DFT results

According to PBE, rhombohedral TaAl5 (R-3c) has a theoretical density of 5.350 g/cc, an average nearest-neighbor distance ⟨dNN⟩ of 2.755 angstrom, an a-axis lattice constant of 5.051 angstrom, a unit-cell edge length c of 26.63 angstrom and a Ta-site bond length averaged over the 12 nearest neighbours of 2.843 angstrom.
According to PBEsol, monoclinic SrZnSi2O6 (C2/c) has a theoretical density of 4.347 g/cc, an average nearest-neighbor distance ⟨dNN⟩ of 1.755 angstrom, an a-axis lattice constant of 9.896 angstrom, a unit-cell parameter b of 9.245 angstrom, a unit-cell edge length c of 5.279 angstrom and a lattice angle β of the conventional cell of 105.1 °.
According to PBE+D3(BJ), hexagonal TaW2PtSe8 (P-6m2) has a theoretical density of 9.345 g/cc, an average nearest-neighbor distance ⟨dNN⟩ of 2.555 angstrom, an a-axis lattice constant of 3.353 angstrom, a unit-cell edge length c of 25.10 angstrom and a Pt-site bond length averaged over the 6 nearest neighbours of 2.543 angstrom.
At the PBEsol level, 3C-SiC (+1.5% biaxial strain in the (110) plane) shows a theoretical density of 3.134 g/cc, an average nearest-neighbor distance ⟨dNN⟩ of 1.896 angstrom, a shortest C–X distance (X in the first shell) of 1.896 angstrom, a d_max from C to its first coordination shell of 1.911 angstrom and an out-of-plane strain normal to (110) of -0.422 %. Experiment gives unstrained SiC (cubic, F-43m) a density of 3.2 g/cm³ (298 K).
At the PBEsol level, trigonal ordered Si0.25Ge0.75 (P3m1) shows a theoretical density of 4.645 g/cc, an average nearest-neighbor distance ⟨dNN⟩ of 2.417 angstrom, an a-axis lattice constant of 3.948 angstrom, a unit-cell edge length c of 19.55 angstrom and a Si-site bond length averaged over the 4 nearest neighbours of 2.412 angstrom.
At the PBEsol level, tetragonal GaSbP2 (P-4m2) shows a theoretical density of 4.341 g/cc, an average nearest-neighbor distance ⟨dNN⟩ of 2.445 angstrom, an a-axis lattice constant of 3.895 angstrom, a unit-cell edge length c of 6.392 angstrom and a Sb-site bond length averaged over the 4 nearest neighbours of 2.691 angstrom.
At the PBEsol level, tetragonal SrIn4 (I4/mmm) shows a theoretical density of 6.375 g/cc, an average nearest-neighbor distance ⟨dNN⟩ of 3.017 angstrom, an a-axis lattice constant of 4.861 angstrom, a unit-cell edge length c of 12.06 angstrom and an In-site bond distance averaged over the first neighbor shell of 2.910 angstrom.
According to PBEsol, orthorhombic Cd2GaTaBi4 (Pmm2) has a theoretical density of 7.901 g/cc, an average nearest-neighbor distance ⟨dNN⟩ of 2.757 angstrom, an a-axis lattice constant of 4.508 angstrom, a unit-cell parameter b of 9.238 angstrom, a unit-cell edge length c of 6.617 angstrom and a Bi-site bond length averaged over the 4 nearest neighbours of 2.821 angstrom.
According to PBEsol, FeMn2Ni (P2/m) (remark: doubtful) has a theoretical density of 8.775 g/cc, an average nearest-neighbor distance ⟨dNN⟩ of 2.461 angstrom, an a-axis lattice constant of 4.268 angstrom, a unit-cell parameter b of 2.470 angstrom, a unit-cell edge length c of 4.278 angstrom and a lattice angle β of the conventional cell of 109.7 °.
At the PBEsol level, Ta3CN2 (P-6m2) shows a theoretical density of 14.78 g/cc, an average nearest-neighbor distance ⟨dNN⟩ of 2.226 angstrom, an a-axis lattice constant of 2.952 angstrom and a unit-cell edge length c of 17.36 angstrom.
At the PBE level, rhombohedral ScAl5N6 (R3) shows a theoretical density of 3.260 g/cc, an average nearest-neighbor distance ⟨dNN⟩ of 1.917 angstrom, an a-axis lattice constant of 5.563 angstrom, a unit-cell edge length c of 15.05 angstrom and a Sc-site bond length averaged over the 4 nearest neighbours of 2.083 angstrom.
At the PBEsol level, zincblende AlP shows a theoretical density of 2.355 g/cc, an average nearest-neighbor distance ⟨dNN⟩ of 2.368 angstrom, an a-axis lattice constant of 5.468 angstrom and an Al-site bond length averaged over the 4 nearest neighbours of 2.368 angstrom. As measured, it has a density of 2.4 g/cm³ (cubic, 300 K) and a = 5.451 Å (sphalerite, 298 K).